DFT results

Task: estimate the r2SCAN+rVV10 result for F on Te's site in rhombohedral Bi2Te3 (R-3m) (on the 3a site with 6 Bi neighbours at a mean 3.27 Å).
Answer: distance from the F atom to its nearest neighbour, Bi (charge +1) 2.50 Å, displacement of the F atom from the lattice site (charge +1) 1.22 Å, distance from the F atom to its nearest neighbour, Bi (charge -1) 2.53 Å and displacement of the F atom from the lattice site (charge -1) 1.34 Å